Computed values

Calculations on the O-site N dopant in amorphous InGaZnO (In/Ga/Zn = 1/1/4) (O site with Ga–O = 1.82 Å and Zn–O = 1.89, 1.92 Å before defect formation, E_F = E_CBM, chemical potentials from ½N₂ and ½O₂) with r2SCAN (remark: a learned potential made the glass; not checked against measurements, and a related check on crystals missed; a single hole may be bound too weakly; one site in one model) yield a formation energy in charge state 0 of 4.23 eV.
With r2SCAN+rVV10, we obtain for the reaction O-H* + SiMe3(OMe) → O-SiMe2(OMe)* + CH4 (first ligand exchange) on amorphous SiO₂ with 4.1 OH/nm² (1.45 nm² supercell) (remark: one patch of a glass that a learned potential made; the reference surface relaxed to a lower form) a ZPE(TS) − ZPE(adsorbed state) of -0.07 eV, a ZPE correction to the transition state energy, referenced to the separated reactants of -0.05 eV, a change in zero-point energy on adsorption, before reaction of 0.02 eV and a ΔZPE of reaction (separated reactants → separated products) of -0.02 eV.
With CCSD(T)//PBE0-D3(BJ), we obtain for the gas-phase reaction Rh(acac)(cod) → Rh(cod) + acac (acac: acetylacetonato, cod: 1,5-cyclooctadiene) (remark: not checked against measurements) a BDE at 298 K of 435.0 kJ mol⁻¹.
Calculations on a full inhibitor layer of trimethoxy(propyl)silane (bound by Si(nPr)(OMe)3 → SiC5H13O2* + CH3O*) on clean TiN(100) (supercell area 1.78 nm², surface density 1.7 molecules per nm²) with optB88-vdW//r2SCAN+rVV10 (remark: r2SCAN+rVV10 missed its lab check on layers' densities and losses; its electronic state is in doubt) yield a mean reaction energy, ΔE_rxn, per molecule of -1.85 eV and an energy change on re-adsorption of the most loosely bound inhibitor molecule of -1.77 eV.
Calculations on the gas-phase dissociative ionization e⁻ + SiMe3Br → SiMe2Br⁺ + CH3 + 2 e⁻ with CCSD(T)//ωB97X-D3(BJ) (remark: not checked against measurements) yield an E_th (thermochemical, 0 K) of 10.64 eV.
Calculations on the etch step F2(g) → F (on a further Si) + F (on its neighbour Ge and a further Si), with the surface's Ge-Si parted (the first reaction of F2 near the Si-Ge back bond of (*Ge)(*Si)SiF2; once the site has reacted with 1 F2; Ge in place of one of the site's Si neighbours) on F-terminated Si(100)-(2×1), one F per dimer atom (1.18 nm² supercell) with r2SCAN+rVV10 (remark: the saddle may be that of another motion) yield a ΔE_ZPE for the barrier measured from the adsorbed state of -0.01 eV and a ZPE correction to the transition-state energy (vs. separated reactants) of 0.01 eV.
Calculations on the reaction Hf-O + NH3 → Hf-NH2 + H-O of one molecule with one Hf-O bond in non-crystalline HfSiO₄ (a single typical 2.16 Å bond between the attacked Hf (bound to 7 O) and the leaving O (bound to 3 Hf, angles to the bond 90° and 147°)) with transition-state theory on r2SCAN+rVV10 (remark: not checked against measurements; a learned potential made the glass; other bonds change too; may be several orders of magnitude too high; the search is unsure in glasses with a metal; includes the molecule's move from another atom, where it may react more easily; the attacked bond doesn't fully break; no tunnelling or back reaction) yield a base-10 logarithm of the unimolecular rate constant in s⁻¹ for reaction of the pre-reactive complex at 25 °C of -21.5.
With RPBE//rev-vdW-DF2, we obtain for the WO₂Br₂ adsorbate on W(110) (remark: the same calculation in rev-vdW-DF2 missed its lab check; a bond is so stretched that an adsorbate may be little more than its pieces) a surface binding energy of the adsorbate, E_b (negative if bound) of -2.95 eV and an energy of formation from W(s), HBr(g), H₂O(g) and H₂(g) of -4.02 eV.
With r2SCAN, we obtain for an O atom (bonded to 3 Ga; 2.73 Å from the defect) at an O vacancy holding one H (charge +1; as H on metal; the missing O was bonded to 4 Ga; nearest metals Ga at 1.8 Å, Ga at 2.0 Å, Ga at 2.2 Å, Ga at 2.2 Å and Ga at 3.3 Å) in indium gallium oxide (amorphous, 1 In per 2 Ga) (remark: such values missed their lab check; a learned potential made the glass) a ¹⁷O quadrupolar coupling constant C_Q of 6.78 MHz and a quadrupolar asymmetry parameter η_Q of 0.54.
Calculations on an In atom (bonded to 5 O; 3.86 Å from the defect) at an O vacancy (charge 0; the missing O was bonded to 2 In and 2 Zn; nearest metals In at 2.0 Å, Zn at 2.0 Å, Zn at 2.1 Å, In at 2.4 Å and Zn at 3.4 Å) in indium zinc oxide (amorphous, 1 In per 2 Zn) with r2SCAN (remark: such values missed their lab check, which had only other elements; a learned potential made the glass; it may ionize in a larger cell) yield a ¹¹⁵In C_Q of 102 MHz and a quadrupolar asymmetry parameter η_Q of 0.21.
With B3LYP-D4/C-PCM, we obtain for the intermediate in the aqueous cleavage of the Si-O bond of Si(OH)3-OH by H2F3⁻ (3 further explicit waters, etchant at 1 mol/L, associative path; at this point: adduct) a Si–O_LG distance (LG: leaving group) of 1.893 Å, a new Si–F bond length of 1.704 Å and an angle subtended at the central atom by the added group and the leaving group of 177 deg.
With ωB97M-V//PBE0-D3(BJ), we obtain for the gas-phase reaction La(dmap)3 + H2O → La(OH)(dmap)2 + Hdmap (dmap: 1-dimethylamino-2-propoxo) (remark: not checked against measurements) a reaction enthalpy at 298 K of 48.2 kJ mol⁻¹, a ΔG (298 K, 1 bar) of 31 kJ mol⁻¹, a ΔG (500 K, 1 bar) of 18 kJ mol⁻¹ and a ΔG (700 K, 1 bar) of 5 kJ mol⁻¹.
Calculations on a copper substitutional in cubic diamond (carbon) (charge -2, spin 1/2, about Cs symmetry, nucleus: C with 4 C at 1.52 to 1.55 Å, 3.88 Å from the atom with the most spin) with r2SCAN on HSE06 geometries (remark: in a test radical the isotropic part was over 25% off the all-electron value) yield an A_iso(¹³C) of 10.2 MHz and a b(¹³C) (where A∥ = a + 2b) of 1.08 MHz.
Calculations on the etch step *MoO2Cl + *Cl → MoO2Cl2(g) (the Mo is an adatom, and takes Cl from the terrace) on Mo(110) with a terrace Cl density of 5.4 per nm² (1.12 nm² supercell) with rev-vdW-DF2//r2SCAN+rVV10 (remark: not checked against measurements) yield an E_TS − E_IS of 0.11 eV, a reverse activation energy from the adsorbed products of 0.18 eV and a highest overall barrier between any state and a later state, with the desorption step counted of 4.41 eV.
Calculations on the reaction Si-CH3 + HCl → Si-Cl + CH4 of one molecule with one Si-CH3 bond in organosilicate glass (SiCOH) in porous form (methyl:Si = 2:3, cell formula Si₂₇C₁₈O₄₅H₅₄) (attack on Si bonded to 3 O and 1 C, cleaving one typical 1.83 Å bond to C that carries 3 H and 1 Si, at 110°, 111° and 111° to that bond) with r2SCAN on r2SCAN+rVV10 geometries (remark: the same calculation in r2SCAN+rVV10 missed its lab check on reaction energies; the glass is a bond-switching model) yield a reaction energy ΔE (from the isolated molecule and bare glass, byproduct released as gas, negative if favorable) of -0.95 eV.
With r2SCAN+rVV10, we obtain for pyridine adsorbed on bare CoSi2(111), ending in a Si-Co-Si trilayer (associative (non-dissociative) adsorption at 0.91 nm⁻²) a shortest bond length between an N atom of the adsorbate and an Si atom of the surface of 1.92 Å, a largest C-N bond length change upon adsorption of 0.014 Å and a largest-magnitude change in C-C bond length on adsorption (signed) of -0.012 Å.
Calculations on H2O adsorbed on chlorinated monoclinic HfO2(-111), with 2.3 terminal Cl and 6.9 bridging Cl per nm² (coverage 0.76 per nm², intact) with RPA+rSE@PBEsol//r2SCAN+rVV10 (remark: not checked against measurements) yield an adsorption energy, negative when adsorption is favourable of -0.44 eV.
Calculations on H elimination from adsorbed cyclo[C(CHCH₂)CCCHCH] to adsorbed cyclo[C(CHCH)CCCHCH] plus adsorbed H on the Si-terminated NiSi₂(111) surface with optB88-vdW//rev-vdW-DF2 (remark: not checked against measurements) yield a reaction energy E_rxn, non-interacting separate adsorbates of 0.15 eV.
With r2SCAN, we obtain for an O vacancy in an a-Al₂O₃ stack contacted on both sides by TiN(001) electrodes (in a-Al₂O₃, 7.1 Å from the outermost atomic plane of the electrode at interface 1, coordinated by 3 Al, 8.6×10¹³ cm⁻²) (remark: one site in one model; another charge is nearly as low) an equilibrium defect charge state at the electrode's Fermi level of 0.00 e, an electron transfer to the electrode from the defect (QTAIM/Bader), number of electrons of -0.09 and a nearest Al-Al distance spanning the vacancy of 3.32 Å.
Calculations on the reaction Ti(CH3CH(CH3)O)2* → Ti(CH3CH(CH3)O)* + CH3CH(CH3)O* on Si-terminated C49-TiSi2(021) (axes a < c < b) with optB88-vdW//rev-vdW-DF2 (remark: the same calculation in rev-vdW-DF2 missed its lab check; the surface itself rearranges) yield a transition-state energy relative to the adsorbed reactant of 0.59 eV.
Calculations on Rh_Si-V_Si pair in orthorhombic rhodium silicide (Pnma) with RPBE (remark: the same calculation in r2SCAN missed its lab check on diffusion in compounds) yield an effective formation energy at 300 °C and exact stoichiometry of 4.47 eV.
With CCSD(T)//ωB97X-D3(BJ), we obtain for the gas-phase dissociation SiCl(OMe)2 → Si(OMe)2 + Cl (remark: not checked against measurements) a bond dissociation energy (BDE) at 0 K of 2.67 eV.
Calculations on the gas-phase ion-pair formation e⁻ + c-C4H7F → C4H7⁺ (SMILES [CH]1CCC1) + F⁻ + e⁻ (parent molecule: fluorocyclobutane) with CCSD(T)//ωB97X-D3(BJ) (remark: not checked against measurements) yield an E_th (thermochemical, 0 K) of 8.53 eV.
With LC-ωPBE-D3(BJ)/SMD//B3LYP-D4, we obtain for water-induced rupture of the Ge–Ge bond in the model germanium cluster GeH₂(GeH₃)-GeH₃ with the aid of H₃PO₄ in aqueous medium (explicit solvation by 3 extra waters, 1 molar etchant, direct channel, not via an adduct) (remark: this method missed its lab check; ωB97M-V's barriers for Ge and SiGe are far above those from measured etch rates) a largest free energy barrier at 25 °C measured from the reactants or any preceding minimum of 190.3 kJ mol⁻¹ and a log₁₀(k_TST/s⁻¹) per bond (25 °C, [etchant] = 1 M) of -20.5.